Relaxed structures from a DFT study of SiMe3(NHSiMe3) adsorbed on a free monolayer of WS2

They can include metastable forms and reference structures, such as a clean host or a free molecule. Learned potentials proposed many of the starting structures, and made any amorphous part.

A slab (C6H19NS32Si2W16), relaxed in r2SCAN+rVV10 with the first atom held:
76
Lattice="12.6823 0 0 -6.3411 10.9832 0 0 0 27" pbc="T T F"
S 1.585 0.915 5
S 4.753 0.916 5
S 7.925 0.916 4.998
S 11.097 0.916 4.998
S 0 3.661 4.996
S 3.169 3.662 4.998
S 6.34 3.663 4.999
S 9.508 3.662 4.998
S -1.587 6.41 4.996
S 1.586 6.409 4.995
S 4.757 6.408 4.997
S 7.926 6.408 5.001
S -3.172 9.153 5.001
S -0.002 9.156 4.998
S 3.171 9.156 4.997
S 6.341 9.154 5
W -0.001 1.831 6.56
W 3.169 1.832 6.562
W 6.34 1.831 6.56
W 9.511 1.83 6.559
W -1.586 4.579 6.556
W 1.585 4.579 6.559
W 4.754 4.578 6.56
W 7.924 4.578 6.563
W -3.17 7.323 6.563
W 0 7.324 6.557
W 3.172 7.324 6.557
W 6.34 7.324 6.562
W -4.756 10.068 6.563
W -1.586 10.069 6.562
W 1.585 10.069 6.56
W 4.756 10.069 6.561
S 1.585 0.917 8.125
S 4.755 0.917 8.124
S 7.925 0.917 8.123
S 11.095 0.916 8.123
S -0.003 3.664 8.117
S 3.167 3.664 8.125
S 6.336 3.66 8.122
S 9.514 3.661 8.119
S -1.58 6.405 8.122
S 1.587 6.413 8.117
S 4.754 6.409 8.124
S 7.925 6.409 8.125
S -3.171 9.153 8.127
S 0 9.152 8.123
S 3.17 9.153 8.123
S 6.34 9.154 8.126
H 7.896 4.478 10.435
H 0.827 5.093 10.539
H -0.057 2.072 10.57
H -2.994 7.032 10.559
H 10.434 3.681 10.89
C 7.803 4.589 11.517
C 0.805 5.104 11.631
C 0.073 2.142 11.653
H 6.967 5.269 11.701
C -3.007 6.987 11.65
N -2.028 4.148 11.763
H 1.121 1.919 11.868
H 7.541 3.61 11.927
H 0.528 6.116 11.94
H 1.823 4.915 11.984
H -2.052 7.385 12.004
H -3.797 7.659 12
H -0.538 1.36 12.11
Si -0.405 3.835 12.29
Si 9.395 5.235 12.255
C 9.25 5.292 14.117
C -0.296 3.854 14.154
H 8.363 5.868 14.392
H 0.695 3.509 14.46
H 9.148 4.293 14.546
H -1.036 3.196 14.613
H -0.432 4.854 14.57
H -2.575 5.774 14.591
